AsBi3Ga3In [R3m, #160] was studied in DFT-LDA, where its DOS within ~0.2 eV of E_F equals 0.141 states/eV per atom.
Within GGA-PBEsol, HfNZr2 [P6_3/mmc, #194] (remark: without LO-TO splitting) is found to have a highest-frequency Γ mode without LO–TO splitting of 501 1/cm.